r2SCAN+rVV10 predicts that amorphous Si77Sr14Mg9 oxide (remark: a learned potential made the glass) has a harmonic vibrational heat capacity per unit mass at 500 K of 0.862 kJ/(kg K) and a harmonic vibrational heat capacity per unit mass at 600 K of 0.914 kJ/(kg K).
r²SCAN predicts that glassy B30Cu43Ni16Zr11 (remark: a learned potential made the glass) has a harmonic vibrational heat capacity per unit mass at 500 K of 0.464 kJ/(kg K) and a harmonic vibrational heat capacity per unit mass at 600 K of 0.474 kJ/(kg K).
r2SCAN+rVV10 gives In0.35Zn0.26W0.2Sn0.19O1.765 glass (remark: a learned potential made the glass) a harmonic vibrational heat capacity per unit mass at 100 K of 0.167 kJ/(kg K), a harmonic vibrational heat capacity per unit mass at 150 K of 0.240 kJ/(kg K), a harmonic vibrational heat capacity per unit mass at 200 K of 0.295 kJ/(kg K), a harmonic vibrational heat capacity per unit mass at 250 K of 0.335 kJ/(kg K), a harmonic vibrational heat capacity per unit mass at 300 K of 0.365 kJ/(kg K) and a harmonic vibrational heat capacity per unit mass at 400 K of 0.404 kJ/(kg K).
r2SCAN+rVV10 gives amorphous In48Ga32Sn20 oxide (remark: a learned potential made the glass) a harmonic vibrational heat capacity per unit mass at 100 K of 0.172 kJ/(kg K), a harmonic vibrational heat capacity per unit mass at 150 K of 0.252 kJ/(kg K), a harmonic vibrational heat capacity per unit mass at 200 K of 0.314 kJ/(kg K), a harmonic vibrational heat capacity per unit mass at 250 K of 0.360 kJ/(kg K), a harmonic vibrational heat capacity per unit mass at 300 K of 0.393 kJ/(kg K) and a harmonic vibrational heat capacity per unit mass at 400 K of 0.436 kJ/(kg K).